First-principles data

Task: estimate the GGA-PBEsol result for the (100) orthorhombic CsCNSe surface (No. 62) (slab thickness = 4.0 Å).
Answer: ionization energy 5.68 eV

Task: estimate the r²SCAN result for a neutral silver-site vacancy (V(Ag)) in orthorhombic PtAu4Ag (No. 65) (36-site supercell, all Δμ = 0 relative to the elemental phases).
Answer: formation energy 0.93 eV